Computed values

GGA-PBEsol run on HfCu3Se3S (R3m) finished: heat of formation = -0.54 eV per atom
PET-OMAD-S+D3(BJ) (machine-learned potential) run on Sr2SCl2 (P-3m1) finished: heat of formation = -2.51 eV per atom
GGA-PBEsol run on Ca5Mg (P-6m2, hexagonal) finished: heat of formation = 0.03 eV per atom
BEEF-vdW run on Nb4C3 (R3m, rhombohedral) (remark: doubtful: it includes the strain energy of another functional's geometry) finished: heat of formation = -0.55 eV per atom
MACE-MPA-0 (machine-learned potential) run on Zn4Ag4Ge (I4/mmm) finished: heat of formation = 0.02 eV per atom
SOGGA run on KAgZn3S3O (Cm) (remark: doubtful: it includes the strain energy of another functional's geometry) finished: heat of formation = -0.74 eV per atom
WC run on ordered In0.5Al0.25Ga0.25Te (P1, triclinic) (remark: doubtful: it includes the strain energy of another functional's geometry) finished: heat of formation = -0.28 eV per atom
PET-OMAD-S (machine-learned potential) run on Cs3As (caesium arsenide) (Fm-3m, cubic) finished: heat of formation = -0.28 eV per atom
PET-MAD-S 1.6 (machine-learned potential) run on SrMg2AsP (P3m1, trigonal), m/n superlattice, m = 3, n = 3 finished: heat of formation = -1.16 eV per atom
DFT-LDA run on Ge3Si11 (R3m, rhombohedral) (remark: doubtful: it includes the strain energy of another functional's geometry) finished: heat of formation = 0.01 eV per atom
vdW-DF-cx run on Ca2LaNi (P4mm, tetragonal) finished: heat of formation = -0.01 eV per atom
GGA-PBEsol run on AgCu5 (Cmmm, orthorhombic) finished: heat of formation = 0.06 eV per atom
WC run on Cu2O3 (Fdd2) finished: heat of formation = -0.51 eV per atom
PET-OMat-S (machine-learned potential) run on Sc3CoNiZn (I4/mmm, tetragonal) finished: heat of formation = -0.41 eV per atom
MACE-MPA-0 (machine-learned potential) run on Ca2Pt3Sb (R-3m, rhombohedral) finished: heat of formation = -0.90 eV per atom
r²SCAN run on TiRhCuSn (F-43m, cubic) finished: heat of formation = -0.48 eV per atom